Relaxed structures from a DFT study of the gas-phase protolysis Co(CH2CHCH2)(CO)3 + H2O2 → Co(OOH)(CO)3 + CH3CHCH2

They can include metastable forms and fragments. Learned potentials proposed many of the starting structures.

A free molecule (3 C, 1 Co, 1 H and 5 O atoms, triplet), relaxed in ωB97X-D3(BJ):
10
pbc="F F F"
Co -0.044 0.112 0.075
C -0.779 1.861 -0.255
O -1.265 2.876 -0.384
C -0.219 -0.651 -1.662
O -0.375 -1.109 -2.688
C 1.827 0.518 0.14
O 2.927 0.771 0.234
O -1.022 -0.428 1.567
O -0.198 -1.631 1.582
H -0.852 -2.319 1.391

A free molecule (3 C, 1 Co, 1 H and 5 O atoms, singlet), relaxed in ωB97X-D3(BJ):
10
pbc="F F F"
Co 0.387 0.003 -0.083
C -0.335 0.076 1.599
O -0.79 0.22 2.625
C 0.725 0.601 -1.79
O 0.871 1.029 -2.828
C 1.979 0.543 0.52
O 3.004 0.856 0.907
O -1.056 -0.799 -0.814
O -1.967 -1.357 0.146
H -2.817 -1.171 -0.28

The products' complex (6 C, 1 Co, 7 H and 5 O atoms, singlet), relaxed in ωB97X-D3(BJ):
19
pbc="F F F"
Co -0.094 -0.461 -0.602
C 0.101 1.583 -0.239
H 1.029 2.014 -0.631
H -0.83 1.982 -0.648
C 0.101 0.918 0.984
H -0.868 0.78 1.474
C 1.315 0.802 1.873
H 1.364 -0.174 2.38
H 1.271 1.574 2.659
C -0.473 -0.56 -2.402
O -0.858 -0.588 -3.47
C -0.333 -1.986 0.426
O -0.503 -2.893 1.085
C 1.685 -0.677 -0.802
O 2.805 -0.802 -0.951
O -2.726 -1.294 -0.61
H -3.284 -1.08 -1.372
O -1.955 -0.093 -0.471
H 2.253 0.954 1.316

The products' complex (6 C, 1 Co, 7 H and 5 O atoms, singlet), relaxed in ωB97X-D3(BJ):
19
pbc="F F F"
Co -0.087 0.887 -0.063
C -1.301 -0.73 -0.675
H -2.232 -0.498 -0.157
H -1.358 -0.853 -1.762
C -0.218 -1.238 0.029
H -0.331 -1.358 1.11
C 0.898 -2.029 -0.611
H 0.97 -1.846 -1.694
H 0.71 -3.107 -0.472
C -1.066 2.407 -0.422
O -1.701 3.34 -0.542
C 0.74 0.887 -1.669
O 1.239 0.884 -2.69
C 1.482 1.106 0.887
O 2.461 1.238 1.446
O -0.356 0.551 2.665
H -0.582 1.276 3.264
O -1.144 0.89 1.509
H 1.874 -1.809 -0.152
